Calculated properties

crystal & space group & theory & result \\
\hline
InIr$_3$Ti$_2$ & P4/mmm, #123 & DFT (r2SCAN) & number of 5p electrons per indium atom in filled states 2.3; occupied In 5p band centre relative to E$_F$ -4.68 eV \\
K$_3$Na$_3$Nb$_8$O$_{35}$P$_5$ & R32, #155 & DFT (r2SCAN) & number of 3p electrons per potassium atom in filled states 6.0; K 3p-band center vs. VBM (occupied states) -14.11 eV; number of 4d electrons per niobium atom in filled states 2.5; Nb 4d-band center vs. VBM (occupied states) -6.52 eV; number of 3p electrons per phosphorus atom in filled states 1.0; P 3p-band center vs. VBM (occupied states) -7.92 eV \\
BeS$_2$Zn & Pmn2$_1$, #31 & DFT (r2SCAN) & number of 3d electrons per zinc atom in filled states 10; Zn 3d-band center vs. VBM (occupied states) -6.24 eV; number of 3p electrons per sulfur atom in filled states 4.9; S 3p-band center vs. VBM (occupied states) -2.83 eV \\
BrCdClO$_2$Sn$_2$ & Cm, #8 & r2SCAN+rVV10 & number of 4d electrons per cadmium atom in filled states 10; Cd 4d-band center vs. VBM (occupied states) -7.82 eV; number of 5s electrons per tin atom in filled states 1.7; Sn 5s-band center vs. VBM (occupied states) -4.26 eV; number of 5p electrons per tin atom in filled states 1.2; Sn 5p-band center vs. VBM (occupied states) -2.94 eV \\